First-principles data

At the LDA+U level, Cd2CuZnO4 in P-42m (remark: doubtful: the cell and its end members may not have kept one structure) shows an energy of mixing ΔE_mix (reference states: Cd3ZnO4 and Cu3ZnO4, both in space group P-43m) of 3.181 meV/atom.